First-principles data

compound & case & functional & remark & polar displacement of the cations relative to the anions in the film's middle (in-plane magnitude) [Å] & polar displacement of the cations relative to the anions in the film's middle (out-of-plane magnitude) [Å] \\
\hline
free-standing Hf$_{0.5}$Zr$_{0.5}$O$_2$ slab (parent phase: monoclinic P21/c, orientation: (010), cation layers: 3) & Hf and Zr in alternate planes, bare & r2SCAN+rVV10 & not checked against measurements; it may have no barrier to the lower form; only metastable & 0.084 & 0.006 \\